Ga$_{2}$Ni$_{4}$Co$_{2}$C (No. 123); hybrid DFT (HSE06); calculated band gap: 0.0 eV
Ag$_{2}$EuSi$_{2}$ (No. 139); DFT (r2SCAN); formation energy: -0.4 eV per atom
NaSnSb (P63mc); r2SCAN+rVV10; electrons per atom (filled shells, Sb 5p): 3.6; band centre from the Fermi level (filled shells, Sb 5p): -2.95 eV
HfV14W (Cmmm); DFT (r2SCAN); field gradient Vzz (Hf): 11.9 ×10²¹ V/m²; field gradient's asymmetry (Hf): 0.41; quadrupole coupling size (Hf): 969 MHz; highest NQR line (Hf): 204 MHz; field gradient Vzz (W): -7.08 ×10²¹ V/m²; field gradient's asymmetry (W): 0.20
GaInPd$_{14}$ (No. 123); DFT (r2SCAN); mean interband ε2 from 800 to 2500 nm: 49
TlGeBrF2 (P21/m); r2SCAN+rVV10; field gradient Vzz (Tl): 3.76 ×10²¹ V/m²; field gradient's asymmetry (Tl): 0.38; field gradient Vzz (Ge): -17.2 ×10²¹ V/m²; field gradient's asymmetry (Ge): 0.43; quadrupole coupling size (Ge): 81.4 MHz; highest NQR line (Ge): 13.4 MHz
Sr2Pt4AuGe3 (P-4m2); DFT (r2SCAN); electrons per atom (filled shells, Pt 5d): 9.1; band centre from the Fermi level (filled shells, Pt 5d): -3.50 eV; electrons per atom (filled shells, Au 5d): 9.7; band centre from the Fermi level (filled shells, Au 5d): -4.52 eV; electrons per atom (filled shells, Ge 4s): 1.6; band centre from the Fermi level (filled shells, Ge 4s): -9.07 eV
Ba5Sb5As2 (C2/m); r2SCAN+rVV10; states at the Fermi level per eV per atom of its element (Ba 5d): 0.20; states at the Fermi level per eV per atom of its element (Sb 5s): 0.030; states at the Fermi level per eV per atom of its element (Sb 5p): 0.49; states at the Fermi level per eV per atom of its element (As 4s): 0.14; states at the Fermi level per eV per atom of its element (As 4p): 0.26
AuRh$_{2}$Mg$_{3}$Y$_{3}$ (No. 189); DFT (r2SCAN); bulk modulus: 83 GPa
Zn$_{3}$AuPtRhZr$_{3}$ (No. 174); DFT (r2SCAN); colour CIELAB (L*): 81; colour CIELAB (a*): -3; colour CIELAB (b*): 3; colour CIELAB (C*): 4
BiIn$_{7}$Cs$_{2}$ (No. 115); DFT (r2SCAN); volume: 34 Å³ per atom
OsHgCa$_{2}$O$_{6}$ (No. 146); DFT (r2SCAN); sizes of spin moments (with spin-orbit coupling, Os): 0.66 μB
NpH$_{3}$ (No. 36); DFT (r2SCAN); energy above hull: 41 meV/atom; cohesive energy: 3.43 eV/atom; density: 9.67 g/cm³; formation energy with spin-orbit coupling: -0.555 eV/atom [measured: NpH3 (trigonal, P-3c1): density = 9.64 g/cm³]
BiAg$_{2}$Mg$_{2}$ (No. 127); DFT (r2SCAN); states at Fermi level with spin-orbit coupling: 0.46 per eV per atom
C$_{2}$H$_{10}$CdCl$_{4}$N$_{2}$ (No. 14); r2SCAN+rVV10; electrons per atom (filled shells, N 2p): 3.9; band centre from the valence band top (filled shells, N 2p): -7.37 eV; electrons per atom (filled shells, H 1s): 0.5; band centre from the valence band top (filled shells, H 1s): -6.15 eV; electrons per atom (filled shells, Cd 4d): 10; band centre from the valence band top (filled shells, Cd 4d): -6.54 eV
Ta$_{4}$GeC$_{2}$S (No. 187); DFT (r2SCAN); mean Bader charge (Ta): 1.59 e; mean Bader charge (Ge): -1.02 e; mean Bader charge (C): -2.01 e; mean Bader charge (S): -1.33 e
Ga$_{2}$Ag$_{4}$Sr (No. 136); DFT (r2SCAN); reflectance (450 nm): 62 %; reflectance (550 nm): 65 %; reflectance (633 nm): 66 %; reflectance (650 nm): 66 %
SrZnIn3 (Cmcm); DFT (r2SCAN); elastic constant (C11): 79.1 GPa; elastic constant (C12): 30.9 GPa; elastic constant (C13): 24.3 GPa; elastic constant (C22): 96.1 GPa; elastic constant (C23): 30.7 GPa; elastic constant (C33): 77.4 GPa
In$_{5}$Co$_{2}$La (No. 71); DFT (r2SCAN); volume: 22 Å³ per atom
SrMgFeP$_{2}$O$_{8}$ (No. 2); r2SCAN+U; quadrupole coupling size (Mg): 9.75 MHz; highest NQR line (Mg): 2.92 MHz; field gradient Vzz (Fe): 16.1 ×10²¹ V/m²; field gradient's asymmetry (Fe): 0.41
CeSe2Br2 (#2); hybrid DFT (HSE06); calculated band gap: 1.5 eV
Ni$_{3}$Mg$_{2}$Si$_{5}$ (No. 36); DFT (r2SCAN); resistivity times mean free path along worst axis: 47.7 ×10⁻¹⁶ Ω m²
InRb$_{2}$HCl$_{6}$ (No. 8); r2SCAN+rVV10; quadrupole coupling size (In): 147 MHz; highest NQR line (In): 24.3 MHz; field gradient Vzz (H): 2.33 ×10²¹ V/m²; field gradient's asymmetry (H): 0.00; quadrupole coupling size (H): 0.161 MHz; highest NQR line (H): 0.121 MHz
C12H26N6O8 (P-1); r2SCAN+rVV10; mean Bader charge (C): 0.87 e; mean Bader charge (H): 0.30 e; mean Bader charge (O): -1.27 e; mean Bader charge (N): -1.33 e
HfSc$_{2}$P$_{3}$ (No. 12); DFT (r2SCAN); interband ε2 (0.5 eV): 4.4; interband ε2 (0.75 eV): 5.1; interband ε2 (1 eV): 6.6; interband ε2 (1.25 eV): 6.8; interband ε2 (1.5 eV): 7.1; interband ε2 (2 eV): 8.1
Fe$_{2}$LiOF$_{5}$ (No. 7); r2SCAN+U; effective density of valence states at 300 K: 4.7e+20 per cm³; distance to the next valence band of its spin: 0.00 eV; distance to the valence top of the other spin: 0.01 eV
BaOHAt (No. 62); r2SCAN+rVV10; field gradient Vzz (At): -4.90 ×10²¹ V/m²; field gradient's asymmetry (At): 0.43
InZnRh$_{4}$Sc$_{2}$ (No. 166); DFT (r2SCAN) (remark: metallic, and in good metals electrons carry most of the heat); bulk over shear modulus: 2.29; longitudinal sound speed: 5.38 km/s; transverse sound speed: 2.83 km/s; mean sound speed: 3.16 km/s; Debye temperature: 377 K; minimum lattice thermal conductivity: 0.98 W/(m K)
Al$_{5}$Ag$_{7}$Sr (No. 44); DFT (r2SCAN); width of hyperbolic range: 0.00 eV; mean interband ε2 from 800 to 2500 nm: 56
LaPd3Si2 (C2/m); DFT (r2SCAN); plasma frequency: 2.77 eV; rms Fermi velocity: 3.44 ×10⁵ m/s; resistivity times mean free path: 24.2 ×10⁻¹⁶ Ω m²; lowest plasma frequency: 2.38 eV; highest plasma frequency: 3.19 eV; resistivity times mean free path along best axis: 19.1 ×10⁻¹⁶ Ω m²
InAuCu$_{2}$S$_{4}$ (No. 121); DFT (r2SCAN); nearest neighbours (Cu–S): 2.27 Å; nearest neighbours (Au–S): 2.45 Å; nearest neighbours (In–S): 2.49 Å
Sn$_{5}$Mg$_{4}$Ca (No. 123); DFT (r2SCAN); wavelength (dip in reflectance): 500 nm; reflectance (dip in reflectance): 48 %